[HSE06-D3(BJ)//r2SCAN+rVV10] amorphous Al2O3 with 7.2 OH per nm², bis(cyclopentadienyl)dihydridomolybdenum adsorbed on a full inhibitor layer of acetylacetone (enol) (bound by Hacac + OH* → C5H7O2* + H2O; 3.6 per nm²), 1.11 nm² cell (remark: not checked against measurements; one patch of a glass that a learned potential made; the slab has a lower form): adsorption energy for molecular (undissociated) adsorption, negative if favorable = -0.67 eV
[r2SCAN+rVV10] methylated amorphous SiO2 (a model of SiOCH), with 2.8 Si-CH3 and 1.4 OH per nm², tetrakis(dimethylamido)hafnium adsorbed on a full inhibitor layer of acetic acid (bound by AcOH + OH* → C2H3O2* + H2O; 0.7 per nm²), 1.45 nm² cell (remark: not checked against measurements; one patch of a glass that a learned potential made; the slab may have a lower form): adsorption energy for molecular (undissociated) adsorption, negative if favorable = -0.80 eV
[r2SCAN+rVV10] non-crystalline Si3N4 with 4.3 surface NH2 and 4.3 surface NH per square nanometer, butyltrihydroxysilane adsorbed, in-plane cell area 1.16 nm² (remark: not checked against measurements; one patch of a glass that a learned potential made; the slab has a lower form): adsorption energy for molecular (undissociated) adsorption, negative if favorable = -1.44 eV
[rev-vdW-DF2//r2SCAN+rVV10] bare TiN(100), MoCl5 adsorbed on a full inhibitor layer of hexafluoroacetylacetone (enol) (bound by Hhfac → C5HO2F6* + ½ H2; 2.8 per nm²), less one molecule per cell,, 1.78 nm² cell (remark: not checked against measurements; its electronic state is in doubt): adsorption energy for molecular (undissociated) adsorption, negative if favorable = -3.84 eV